DFT results

r2SCAN meta-GGA predicts that RhIrO4 (Cmmm) has a mean atomic spin moment of iridium including its induced spin density of 0.47 Bohr magnetons.